amorphous phase of In-Ga-Zn-O with 1:1:4 cation stoichiometry, In atom (bonded to 5 O; 3.36 Å from the defect) at an O vacancy with one H 4.2 Å away (charge -1; as H on metal; the missing O was bonded to 1 In and 3 Zn; the metals nearest to the vacant site are Ga at 1.5 Å, In at 1.8 Å, Zn at 2.5 Å, Zn at 2.6 Å and Zn at 3.3 Å) / LAK on r2SCAN geometries (remark: such values missed their lab check, which had only other elements; a learned potential made the glass; metals trap two of the electrons, and in HSE06 such forms are almost never as stable as charge +1) / quadrupole coupling C_Q of ¹¹⁵In -159 MHz
TaI5 adsorbed on Si-terminated TaSi2(10-12) precovered with 3.9 N(CH3)2 per nm², 1.53 nm² cell / optB88-vdW//rev-vdW-DF2 (remark: the same calculation in rev-vdW-DF2 missed its lab check on clean surfaces; an adsorbed state may be short-lived; it may split as it lands) / adsorption energy (negative if bound) -1.11 eV
VN [P-6m2], Sn migration by the vacancy mechanism, on V's site, paired with a vacancy of V, rich limits set by the pure elements or spontaneous vacancies, ignoring other compounds / PBEsol on r2SCAN geometries (remark: the same calculation in r2SCAN missed its lab check; a structure wasn't relaxed in its final electronic state; diffusion in real samples may be far faster) / activation energy of diffusion with equilibrium vacancies (V-rich) 6.96 eV / activation energy of diffusion with equilibrium vacancies (N-rich) 4.20 eV
Mo(C₆H₆)(CO)₂···H₂O precursor complex on the gas-phase oxidative-addition pathway to MoH(C₆H₆)(OH)(CO)₂, singlet / ωB97X-D3(BJ) / entropy at 298 K and 1 bar relative to the separated reactants -127.7 J/(mol K) / total Hirshfeld charge on the first reactant's atoms -0.18 e